Within PET-MAD-S 1.6 (machine-learned potential), Sn2F3Cl in Cmcm is found to have a minimum optical phonon frequency ω_min at the Γ point (imaginary modes negative) of -56.00 cm⁻¹.